Calculated properties

Formula; Symmetry; System; observed; Functional; Remark; Result
α-cristobalite SiO2(101) with 4.9 single silanols per nm²; -; "C atom (in C2H8NOSi; bonded to 3 H and N; one of 2 alike) of the adsorbed product of the step O-SiH(NMe2)2* + H2O → O-SiH(NMe2)(OH)* + HNMe2 (earlier: SiH(NMe2)3 binds at O-H and loses NMe2 as HNMe2), coverage 0.61 per nm²"; -; r²SCAN+rVV10; the product may have lower forms; "length of the shortest carbon–hydrogen bond 1.09 Å; maximum C–H bond length 1.10 Å; carbon–nitrogen bond length 1.46 Å; perpendicular height above the outermost heavy atom of the adsorbate-free substrate 2.0 Å"
Si-I; -; pair made of a Zn substitutional and a Pt substitutional, M_tot = 0 μ_B at q = 0, M_tot = 1 μ_B at q = -1; -; DD-r²SCAN; such values missed their lab check; "E_rel (q = 0, from the q = -1 geometry) 0.13 eV; electron–phonon coupling strength (Huang–Rhys factor) in charge state 0, from the geometry of charge state -1 12; effective vibrational quantum ħΩ at charge 0 along the generalized coordinate Q between charge states 0 and -1 11 meV; E_rel (q = -1, from the q = 0 geometry) 0.13 eV; electron–phonon coupling strength (Huang–Rhys factor) in charge state -1, from the geometry of charge state 0 12; effective vibrational quantum ħΩ at charge -1 along the generalized coordinate Q between charge states 0 and -1 10 meV"
amorphous indium-gallium oxide (1:1 In:Ga); -; In atom (bonded to 7 O at 2.12 to 2.40 Å), defect-free, melt-quenched sample 4; -; r²SCAN with semicore states; "such values missed their lab check, which had only other elements; a learned potential made the glass"; C_Q (e²qQ/h) of ¹¹⁵In -194 MHz
reaction MoF5* + BH2* → MoF4* + BH2F* on Mo(110) precovered with 23.2 B per nm²; -; surface cell area 1.12 nm²; -; rev-vdW-DF2; "this method missed its lab check on clean surfaces' barriers; a ligand has nearly left the adsorbed molecule; an adsorbed state may be short-lived; the barrier may be too low, as DFT didn't follow the whole path; only an estimate, as no saddle converged; further bonds break past the saddle"; transition-state energy relative to the separately adsorbed reactants 0.75 eV
low-density a-InGaZnO₄ (ρ = 5.53 g/cm³); -; "In atom (with a share of the trapped electrons; neighbours O at 2.10, 2.20, 2.20 and 2.41 Å; nearest metal Zn at 2.58 Å; 4.55 Å from the defect) at interstitial H (charge -1; as a hydroxyl; nearest metals Zn at 2.4 Å, Zn at 2.5 Å, Zn at 2.7 Å, In at 3.2 Å and Ga at 3.3 Å)"; -; r2SCAN; "a learned potential made the glass; it may ionize in a larger cell; metals trap two of the electrons, and in HSE06 such forms are almost never as stable as charge +1; includes a lasting rearrangement of the glass"; change in s-orbital occupation in the atomic sphere relative to the same atom in the defect-free structure 0.15
amorphous In-Ga-Zn oxide (In:Ga:Zn = 4:2:3); -; "O atom (bonded to 2 In and 1 Ga; 3.47 Å from the defect) at an O vacancy holding one H (charge +1; as H on metal; the missing O was bonded to 3 In; nearest metals In at 2.1 Å, In at 2.2 Å, In at 2.4 Å, In at 3.1 Å and In at 3.2 Å)"; -; r2SCAN; "not checked against measurements; a learned potential made the glass; without the cell's charged background, about 0.2 eV higher per unit of positive charge; with the core hole its sign may differ"; "initial-state oxygen 1s core-electron binding energy minus its mean value in the film without defects 0.29 eV; initial-state ΔBE(O 1s) vs. the same atom without the defect 0.14 eV"
Ru (0001), bare; -; "reaction Ru(chd)(CO)3 → C9H7O3Ru* + H* (by C-H scission; Ru(chd)(CO)3 = tricarbonyl(1,3-cyclohexadiene)ruthenium) at a full inhibitor layer of butanethiol (bound by BuSH → C4H9S* + ½ H2; 5.7 per nm²), less one molecule per cell,, cell footprint 1.57 nm², gas pressure set to 10 Pa"; -; transition-state theory on optB88-vdW//r²SCAN+rVV10; "not checked against measurements; an unconfirmed saddle; with estimated vibrations"; "Arrhenius activation energy of the reaction from the adsorbed state at 250 °C 1.19 eV; log10(k/s⁻¹) from the adsorbed state at 250 °C -1.3; base-10 logarithm of the reactive sticking coefficient, 250 °C -14.1"
SiI₃CH₃(ads) → SiI₂CH₃(ads) + I(ads) on Si-terminated TaSi₂(101̄2); -; -; -; harmonic transition-state theory on RPBE//rev-vdW-DF2; the reactant is unbound in this method, so this means little; "log10(k_f/s⁻¹) at 200 °C 9.5; log10(k_f/s⁻¹) at 300 °C 10.0; log10(k_f/s⁻¹) at 400 °C 10.4"
wurtzite GaN; P63mc; Si on Ga's site next to a vacancy of Ga, charge 0, spin 1, about C1 symmetry; -; r²SCAN on HSE06 geometries; the ground state is unsure; "integrated spin density summed over all Ga sites -0.04 electrons; integrated spin density summed over all N sites 2.03 electrons; integrated spin density summed over all Si sites 0.00 electrons"
COH(ads) on nitrogen-terminated ε-TaN(101̄1); -; -; -; rev-vdW-DF2; this method missed its lab check; formation energy taking CH₄(g), H₂O(g) and H₂(g) as reference states 0.92 eV
4H-SiC; P63mc; vacancy of C, 4H polytype, charge +1, spin 1/2, on the quasi-cubic site of C, about Cs symmetry, nucleus: Si with 4 C at 1.88 to 1.89 Å, 5.1 Å from the atom with the most spin; -; PBEsol on HSE06 geometries; the isotropic part lacks core polarization; "²⁹Si a_iso -13.6 MHz; axial spin-dipolar term b of the ²⁹Si A-tensor (A∥ = a_iso + 2b) -1.00 MHz"
bare AlN(10-10); -; "band of the symmetric Si-C stretch of CH3 bonded to Si (mixed with the skeletal bend at Al bonded to four N; one mode per cell) at the reacting site after the step SiMe3(NMe2) → SiMe3* + NMe2*, cell area 0.9 nm²"; -; PBEsol; the product may have lower forms; harm. freq. 631 1/cm
cleavage of the CH₂FCH–H bond in gas-phase CH₂FCH₂; -; parent molecule: 2-fluoroethyl radical; -; PBE0-D3(BJ)//ωB97X-D3(BJ); "not checked against measurements; a ground state's spin is unsure"; bond dissociation energy (BDE) at 0 K 4.54 eV
polar orthorhombic (Pca21) HfO2 with Al on 6.25% of the cation sites and compensating vacancies on 1.56% of the O sites; -; clamped to the polar phase's (111) plane at -2% biaxial strain, in its own lowest orientation, one quasi-random Hf30Al2O63 cell; -; LDA; "not checked against measurements; the best-oriented polar phase is strongly distorted"; "smallest pseudocubic lattice constant 4.971 Å; median of the three pseudocubic lattice parameters 4.983 Å; maximum pseudocubic lattice parameter 5.137 Å"
HCN adsorbate on the Co/Si-terminated CoSi(100) facet; -; -; -; RPBE//rev-vdW-DF2; the same calculation in rev-vdW-DF2 missed its lab check on binding energies; "harmonic Gibbs free energy of adsorption at 10 Pa and 200 °C 0.54 eV; harmonic Gibbs free energy of adsorption at 10 Pa and 300 °C 0.79 eV; harmonic Gibbs free energy of adsorption at 10 Pa and 400 °C 1.03 eV"
NbP; I4₁md, no. 109; substrate-free layer, 1.09 nm thick, parallel to the (112) plane, asymmetric slab of 10 atomic layers, Nb-terminated top surface; -; r2SCAN; "magnetic here, unlike the bulk, perhaps spuriously; functionals differ widely on its moments"; "largest local magnetic moment on any atom 0.64 μB; lowest signed atom-resolved magnetic moment (positive along the largest moment) -0.02 μB; signed sum of atomic magnetic moments in the 20-atom cell 1.28 μB"
interstitial H in a stack of amorphous SiO2 between Ru(0001) electrodes with 1.1 more O per nm²; -; 1.1 Å from the electrode's outer plane at interface 1, 10.5×10¹³ per cm²; -; HSE06; "one site in one model; run without spin"; "number of electrons the electrode gains from the defect, from Bader analysis -0.26; d_min of the H atom (bond to Ru) 1.85 Å; Bader charge of the H atom -0.27 e"
K adatom on free-standing graphene with a divacancy having 4 edge C atoms substituted by O; -; -; -; rev-vdW-DF2 on r²SCAN+rVV10 geometries; the same calculation in r2SCAN+rVV10 missed its lab check; "E_b at the lowest-energy site, relative to the free atom (positive = bound) 1.75 eV; energy at the penetration transition state, referenced to the free atom 1.55 eV; relative energy of the deepest site (zero: adatom on pristine sheet) -0.50 eV; ΔE_TS for passing through the sheet (ref. adatom on pristine sheet) 2.80 eV"
TaC; Fm3̄m, no. 225; vacancy-mediated Al diffusion, C-site substitutional–vacancy pair, vacancy also on the C site; -; optB86b-vdW on r²SCAN geometries; not checked against measurements; binding energy of the solute–vacancy pair (positive values mean binding) 0.16 eV
gas-phase reaction GeH₄ + CH₃OH → GeH₃OCH₃ + H₂; -; -; -; r²SCAN-D4//ωB97X-D3(BJ); -; ΔH_rxn at 298 K -16.2 kJ mol⁻¹
reaction MoF₆* + Si* → MoF₅* + SiF* on Si-terminated tetragonal MoSi₂(112); -; -; -; harmonic transition-state theory on RPBE//rev-vdW-DF2; "the surface itself rearranges; a lower path, on which other bonds change too, may exist; only an estimate, as no saddle converged"; "log10 of the forward rate constant in s⁻¹ at 200 °C, per site at unit coverages -22.6; log10 of the forward rate constant in s⁻¹ at 300 °C, per site at unit coverages -16.7; log10 of the forward rate constant in s⁻¹ at 400 °C, per site at unit coverages -12.5; log10 of the reverse rate constant in s⁻¹ at 300 °C, per site at unit coverages -17.4"
In_6 on clean ZrN(100); -; most stable cluster geometry obtained, surface reaction not included; -; RPBE; the same calculation in r2SCAN+rVV10 missed its lab check; "binding energy per atom relative to isolated adatoms (positive = bound) 0.35 eV; average binding energy per atom of the supported cluster, free-atom reference (positive = bound) 1.96 eV; fragmentation energy, N → 4 + 2 atoms, both fragments adsorbed -0.01 eV; fragmentation energy, N → 3 + 3 atoms, both fragments adsorbed 0.34 eV"
CCHCHCHC adsorbed on Ir(211); -; -; -; rev-vdW-DF2; -; "net adsorbate charge (Bader partitioning of the electron density) -0.69 e; change in work function due to adsorption of one adsorbate per 1.09 nm² -0.61 eV; highest-frequency harmonic mode of the adsorbate 3082 1/cm"
gas-phase dissociative ionization e⁻ + GeCl4(NMe3) → GeCl4 + NMe3⁺ + 2 e⁻; -; -; -; ωB97M-V//ωB97X-D3(BJ); not checked against measurements; minimum energy thermochemically required for the reaction at 0 K 7.97 eV
NiSi(100) surface; Pnma, no. 62; outer planes as cut: Si/Ni/Ni/Si at depths of 0.0/0.9/1.0/1.9 Å, axes: 5.2 × 3.4 × 5.6 Å; NiSi (Pnma): work function = 4.84 eV; optB88-vdW//rev-vdW-DF2; not checked against measurements; vacuum work function 5.04 eV
gas-phase dissociative ionization e⁻ + Ir(Me-amd)(CO)2 → Ir(CO)2 + Me-amd⁺ (rearranged) + 2 e⁻; -; Me-amd: N,N'-dimethylacetamidinato; -; B2GP-PLYP-D3(BJ)//ωB97X-D3(BJ); not checked against measurements; minimum energy thermochemically required for the reaction at 0 K 12.76 eV
the aqueous cleavage of the Zn-O bond of Zn(OH)(H2O)2-OZn(OH)(H2O)2 (a cluster model of an oxide of In, Ga, Zn or Sn, such as IGZO or ITO) by NH2OH (by its O); -; 3 further explicit waters, etchant at 1 mol/L, a path on which the metal first binds the new group; -; ωB97M-V/SMD//B3LYP-D4; "this method missed its lab check; the change with temperature is unreliable; the metal has fewer neighbors than in many solids, so may react far more easily than its film; the metal may hold too few waters; ωB97M-V's barriers on metals are below measured ones; forms with a further bridge, which can be much lower, were left out"; "ΔG‡(80 °C, largest rise from reactants or any earlier minimum, incl. off-path) 42.7 kJ mol⁻¹; log10 of the per-bond transition state theory rate in s⁻¹ at 80 °C in 1 M etchant 6.6"
cassiterite (SnO₂); -; Ti replacing Sn; -; DD-RSH-CAM; "the carriers may be the host's own; a charge may not be stable; this method missed its lab check"; most positive thermodynamically stable charge state 2 e
h-BN; -; P replacing B, under the most favourable growth conditions for the dopant, Δμ_P = 0 eV and Δμ_B = -1.77 eV relative to the elemental phases; -; r²SCAN+rVV10 with HSE06 band edges; "the defect may not keep this charge in a larger cell; not checked against measurements"; E_f(q = -1, E_F = E_VBM) 7.79 eV
gas-phase dissociation RuCp(CO) → RuCp + CO; -; -; -; PBE0-D3(BJ)//ωB97X-D3(BJ); not checked against measurements; bond dissociation energy (BDE) at 0 K 2.51 eV
corundum (Al₂O₃); -; pair made of the H interstitial and Si replacing Al, lowest-energy configuration for each charge state; -; HSE06; not checked against measurements; "ε(0/-) − E_v 6.48 eV; pressure coefficient of the energy separation from the VBM up to the (0/-1) level 22 meV/GPa; shift per unit pressure of the (0/-1) trap depth measured from the conduction band edge, E_C − E_T 29 meV/GPa"
HI adsorbed on W(110); -; -; -; rev-vdW-DF2; -; "d(I_ads–W_surf), shortest 2.83 Å; d(I–H) in the adsorbate 1.73 Å"